Simulation summary

| crystal | space group | functional | remark | energy difference ΔE with respect to the R$\bar{3}$m phase [meV atom⁻¹] |
|---|---|---|---|---|
| ordered Hf$_{0.5}$Zr$_{0.5}$O$_2$ | P2$_1$/c, no. 14 | PW91 | doubtful: it includes the strain energy of another functional's geometry | -39.61 |